Calculated properties

We ran r2SCAN ΔSCF on r2SCAN+rVV10 geometries on a surface Hf atom (bonded to 6 O; 2.1 Å below the adsorbate-free surface's top heavy atom) beside the adsorbed product of the step O-H* + (O)2Hf(NMe2)2* → (O)3Hf(NMe2)* + HNMe2 (earlier: Hf(NMe2)4 binds at O-H and loses NMe2 as HNMe2, then the grafted group loses NMe2 as HNMe2 to another O-H) on hydroxyl-covered monoclinic HfO$_{2}$($\bar{1}$11) with OH densities of 2.3 nm⁻² (terminal) and 2.3 nm⁻² (bridging) (adsorbed at an areal density of 0.76/nm²) (remark: its lab check passed, but had no case like this; its calibration, in a metal, may not carry over; the product may have lower forms; less sure for a transition metal in a compound) and found that its Hf 4f7/2 binding energy (referenced to the vacuum level of the adsorbate-free surface, calibrated to one measured line) is 21.30 eV.